formula, space group, case, functional, specific surface energy [J/m2]
LiMgIn, P63/mmc, (10-11) facet, r²SCAN, 0.7
Bi2TeO6, Cmce, (111) surface, r²SCAN, 0.9